Calculated properties

HSE predicts that BaSrPb2Br8 (P-1) (remark: doubtful: it includes the strain energy of another functional's geometry) has a ΔH_mix relative to SrPbBr4 (C2/m) and BaPbBr4 (C2/m) of 1.335 meV per atom.